DFT results

hexagonal NaBeP in No. 194
functional: r2SCAN+rVV10
computed band gap: 1.76 eV

rhombohedral La$_2$CSe in No. 166
functional: HSE
computed least direct gap: 0.37 eV